First-principles data

YNi2Ge2 (I4/mmm)
functional: r2SCAN
4d-projected local density of states at the Fermi level per eV per yttrium atom: 0.68
3d-projected local density of states at the Fermi level per eV per nickel atom: 0.76
4s-projected local density of states at the Fermi level per eV per germanium atom: 0.039
4p-projected local density of states at the Fermi level per eV per germanium atom: 0.31

Ti3Ir3Ge2Si (P-62m)
functional: r2SCAN
3d-projected local density of states at the Fermi level per eV per titanium atom: 1.63
5d-projected local density of states at the Fermi level per eV per iridium atom: 0.56
4s-projected local density of states at the Fermi level per eV per germanium atom: 0.016
4p-projected local density of states at the Fermi level per eV per germanium atom: 0.11
3p-projected local density of states at the Fermi level per eV per silicon atom: 0.28